First-principles data

1. tetragonal intermetallic WRh2Cu (#139): PET-OMat-S (machine-learned potential) elastic constant C44 136.3 GPa, Poisson's ratio (Hill average) 0.312, longitudinal speed of sound in a polycrystal 5.390 km/s, transverse speed of sound in a polycrystal 2.819 km/s, elastic Debye temperature 390.2 K
2. tetragonal Cu2AgPSe4 (#121): PET-MAD-S 1.6 (machine-learned potential) elastic constant C44 25.80 GPa, Poisson's ratio (Hill average) 0.345, longitudinal speed of sound in a polycrystal 4.000 km/s, transverse speed of sound in a polycrystal 1.944 km/s, elastic Debye temperature 232.8 K
3. VAgZn2 (P4/mmm): PET-OMAD-S (machine-learned potential) elastic constant C44 74.76 GPa, Poisson's ratio (Hill average) 0.353, longitudinal speed of sound in a polycrystal 4.625 km/s, transverse speed of sound in a polycrystal 2.202 km/s, elastic Debye temperature 305.1 K
4. V2PdCuS4 (P-3m1): PET-MAD-S 1.6 (machine-learned potential) elastic constant C44 16.85 GPa, Poisson's ratio (Hill average) 0.320, longitudinal speed of sound in a polycrystal 5.698 km/s, transverse speed of sound in a polycrystal 2.933 km/s, elastic Debye temperature 388.1 K
5. Rh5Zn (P4/mmm): SevenNet-0 (machine-learned potential) elastic constant C44 59.92 GPa, Poisson's ratio (Hill average) 0.387, longitudinal speed of sound in a polycrystal 4.784 km/s, transverse speed of sound in a polycrystal 2.056 km/s, elastic Debye temperature 284.9 K
6. trigonal AlGa2AsN2 (#156): PET-MAD-S 1.6 (machine-learned potential) elastic constant C44 61.67 GPa, Poisson's ratio (Hill average) 0.305, Vickers hardness (empirical estimate) 8.783 GPa, longitudinal speed of sound in a polycrystal 6.293 km/s, transverse speed of sound in a polycrystal 3.330 km/s, elastic Debye temperature 457.5 K
7. trigonal indium gallium aluminum antimonide (In3Ga2AlSb6) (#156): PET-MAD-S 1.6 (machine-learned potential) elastic constant C44 19.95 GPa, Poisson's ratio (Hill average) 0.273, Vickers hardness (empirical estimate) 3.695 GPa, longitudinal speed of sound in a polycrystal 3.822 km/s, transverse speed of sound in a polycrystal 2.135 km/s, elastic Debye temperature 222.9 K
8. rhombohedral cadmium zinc sulfide (CdZn4S5) (#160): Stillinger-Weber (force field) elastic constant C44 24.86 GPa, Poisson's ratio (Hill average) 0.336, longitudinal speed of sound in a polycrystal 5.260 km/s, transverse speed of sound in a polycrystal 2.614 km/s, elastic Debye temperature 318.0 K